DFT results

Bi2Ir2O7 in Fd-3m; r2SCAN; magnetic moment: 0.00 μB per atom
Al5Pt3Sc2 in Cmc21; r2SCAN; crystal density: 7.97 g/cm3; decomposition energy (negative if stable): 29 meV/atom; cohesive energy per atom: 5.37 eV per atom; electronic density of states at the Fermi level N(E_F): 0.42 per eV per atom